Calculated properties

1. InGaZnO4 in the amorphous state, O atom (neighbours Zn at 2.01 Å (which has 5 O), In at 2.08 Å (5 O), In at 2.16 Å (5 O), Ga at 2.16 Å (4 O); 2.57 Å from the defect) at an O vacancy holding one H (charge +1; as H on metal; the missing O was bonded to 1 In, 2 Ga and 1 Zn; nearest metals Ga at 1.9 Å, Zn at 2.1 Å, In at 2.3 Å, Ga at 2.5 Å and Ga at 2.9 Å): DFT (r2SCAN) (remark: such values missed their lab check; a learned potential made the glass) ¹⁷O quadrupolar coupling constant C_Q -1.94 MHz, EFG tensor asymmetry 0.13